DFT results

crystal, system, theory, remark, result
amorphous In-Ga oxide (In:Ga = 1:2), "In atom (with a share of the trapped electrons; neighbours O at 2.11, 2.13, 2.16 and 2.30 Å; nearest metal In at 2.77 Å; 2.87 Å from the defect) at interstitial H (charge -1; as a hydroxyl; nearest metals Ga at 2.4 Å, Ga at 2.4 Å, Ga at 2.5 Å, Ga at 2.7 Å and In at 2.9 Å)", r²SCAN, "such values missed their lab check, which had only other elements; a learned potential made the glass; metals trap two of the electrons, and in HSE06 such forms are almost never as stable as charge +1; includes a lasting rearrangement of the glass; the sign means little, as η is near 1", quadrupole coupling C_Q of ¹¹⁵In -198 MHz; field-gradient asymmetry η 0.92
amorphous In-Ga-Zn-O (In:Ga:Zn = 10:1:1), "In atom (bonded to 5 O; 2.84 Å from the defect) at interstitial H (charge +1; as a hydroxyl; nearest metals Zn at 2.5 Å, In at 2.7 Å, In at 2.8 Å, In at 2.8 Å and In at 3.4 Å)", HSE06 on r2SCAN geometries, "such values missed their lab check, which had only other elements; a learned potential made the glass", quadrupole coupling C_Q of ¹¹⁵In -352 MHz
a-InGaZnO₄ (cooling rate 3 K/ps), "In atom (with a share of the trapped electrons; neighbours O at 2.05, 2.20 and 2.29 Å; H at 1.79 Å; nearest metal In at 2.85 Å; 1.79 Å from the defect) at an O vacancy with one H 2.9 Å away (charge -1; as H on metal; the missing O was bonded to 3 In; the metals nearest to the vacant site are In at 1.9 Å, In at 1.9 Å, In at 2.0 Å, Zn at 2.9 Å and Ga at 3.5 Å)", LAK on r2SCAN geometries, "such values missed their lab check, which had only other elements; a learned potential made the glass; metals trap two of the electrons, and in HSE06 such forms are almost never as stable as charge +1; includes a lasting rearrangement of the glass", quadrupole coupling C_Q of ¹¹⁵In 208 MHz; field-gradient asymmetry η 0.63
amorphous In-Ga-Zn-O (In:Ga:Zn = 2:3:1), "In atom (with a share of the trapped electrons; neighbours O at 2.05, 2.13 and 2.18 Å; nearest metal Ga at 2.58 Å; 2.48 Å from the defect) at an O vacancy holding one H (charge -1; as H on metal; the missing O was bonded to 3 In; nearest metals In at 1.8 Å, In at 2.3 Å, In at 2.5 Å, Zn at 2.9 Å and Ga at 3.0 Å)", r²SCAN, "such values missed their lab check, which had only other elements; a learned potential made the glass; metals trap two of the electrons, and in HSE06 such forms are almost never as stable as charge +1", quadrupole coupling C_Q of ¹¹⁵In -353 MHz; field-gradient asymmetry η 0.49
non-crystalline In₂O₃, "In atom (with a share of the trapped electrons; neighbours O at 2.21, 2.22, 2.24, 2.29 and 2.49 Å; nearest metal In at 2.99 Å; 1.98 Å from the defect) at an O vacancy with one H 2.5 Å away (charge -1; as H on metal; the missing O was bonded to 3 In; the metals nearest to the vacant site are In at 1.7 Å, In at 2.0 Å, In at 2.5 Å, In at 3.3 Å and In at 4.0 Å)", HSE06 on r2SCAN geometries, "such values missed their lab check, which had only other elements; a learned potential made the glass; it may ionize in a larger cell; metals trap two of the electrons, and in HSE06 such forms are almost never as stable as charge +1", quadrupole coupling C_Q of ¹¹⁵In 213 MHz; field-gradient asymmetry η 0.19
amorphous In-Ga-Zn-O (In:Ga:Zn = 1:3:6), "In atom (bonded to 5 O at 2.10 to 2.18 Å), undefected host, quenched structure no. 5", r2SCAN with semicore states, "such values missed their lab check, which had only other elements; a learned potential made the glass", quadrupole coupling C_Q of ¹¹⁵In 371 MHz
amorphous In-Ga oxide (In:Ga = 1:1), "In atom (bonded to 6 O; 3.97 Å from the defect) at an O vacancy with one H 3.7 Å away (charge -1; as H on metal; the missing O was bonded to 1 In and 2 Ga; the metals nearest to the vacant site are In at 1.5 Å, In at 2.0 Å, In at 2.4 Å, In at 3.3 Å and Ga at 3.3 Å)", HSE06 on r2SCAN geometries, "such values missed their lab check, which had only other elements; a learned potential made the glass; it may ionize in a larger cell; metals trap two of the electrons, and in HSE06 such forms are almost never as stable as charge +1", quadrupole coupling C_Q of ¹¹⁵In 223 MHz
amorphous In-Ga-Zn-O (In:Ga:Zn = 1:1:4), "In atom (bonded to 6 O; to 5 O without the defect; 3.09 Å from the defect) at an O vacancy (charge +2; the missing O was bonded to 1 Ga and 3 Zn; nearest metals Ga at 1.8 Å, Zn at 2.0 Å, Zn at 2.3 Å, Zn at 2.5 Å and Ga at 2.9 Å)", HSE06 on r2SCAN geometries, "such values missed their lab check, which had only other elements; a learned potential made the glass", quadrupole coupling C_Q of ¹¹⁵In 295 MHz
In-Zn-O in the amorphous phase (In:Zn at. ratio 2:1), "In atom (bonded to 5 O; to 6 O without the defect; 1.93 Å from the defect) at an O vacancy with one H 3.3 Å away (charge -1; as H on metal; the missing O was bonded to 3 In and 1 Zn; the metals nearest to the vacant site are In at 1.8 Å, In at 1.9 Å, In at 2.0 Å, In at 3.4 Å and In at 3.5 Å)", r²SCAN, "such values missed their lab check, which had only other elements; a learned potential made the glass; metals trap two of the electrons, and in HSE06 such forms are almost never as stable as charge +1", quadrupole coupling C_Q of ¹¹⁵In 154 MHz; field-gradient asymmetry η 0.65
amorphous In-Ga-Zn-O (In:Ga:Zn = 3:2:1), "In atom (bonded to 5 O; to 6 O without the defect; 2.58 Å from the defect) at an O vacancy (charge +2; the missing O was bonded to 2 In, 1 Ga and 1 Zn; nearest metals In at 2.5 Å, Zn at 2.5 Å, In at 2.6 Å, Ga at 3.1 Å and Ga at 3.1 Å)", LAK on r2SCAN geometries, "such values missed their lab check, which had only other elements; a learned potential made the glass", quadrupole coupling C_Q of ¹¹⁵In 198 MHz
In-Zn-O in the amorphous phase (In:Zn at. ratio 5:1), "In atom (bonded to 6 O at 2.09 to 2.38 Å), undefected host, quenched structure no. 6", r2SCAN with semicore states, "such values missed their lab check, which had only other elements; a learned potential made the glass", quadrupole coupling C_Q of ¹¹⁵In 307 MHz
amorphous In-Ga-Zn-O (In:Ga:Zn = 3:1:2), "In atom (bonded to 6 O; 3.63 Å from the defect) at an O vacancy holding two H (charge 0; as two H on metals; the missing O was bonded to 1 In and 2 Zn; nearest metals Zn at 2.0 Å, In at 2.0 Å, Zn at 2.3 Å, In at 3.2 Å and Ga at 3.5 Å)", LAK on r2SCAN geometries, "such values missed their lab check, which had only other elements; a learned potential made the glass", quadrupole coupling C_Q of ¹¹⁵In -187 MHz